Crystal  Symmetry  Case  experiment  Functional  Calculated energy band gap [eV]
In3Al2P2As3  Imm2  (100) surface, 6.2 Å film  -  DFT-HSE06  0.93
Co<sub>6</sub>NbTa<sub>6</sub>(10-11) surface  R-3m, No. 166  film thickness 4.2 Å  -  HSEsol  0.00
HfS  I4<sub>1</sub>md, No. 109  -  -  HISS  0.42
IrBaO<sub>4</sub>  C2/c, No. 15  -  -  DFT-PBEsol  0.00
SnCoFeTi  F-43m, No. 216  -  -  SOGGA  0.00
4H-SiC(10-10) surface  P6<sub>3</sub>mc, No. 186  H-terminated 10.7 Å slab  bulk SiC (4H, P63mc): band gap 3.26 eV (below 5 K)  DFT-HSE06  3.62
Cd<sub>8</sub>S<sub>2</sub>O<sub>3</sub>SeTe<sub>2</sub>  Pmm2, No. 25  -  -  DFT-PBEsol  0.00
PtY<sub>2</sub>Si(001) surface  P2<sub>1</sub>/m, No. 11  film thickness 21.9 Å  -  HSEsol+SOC  0.00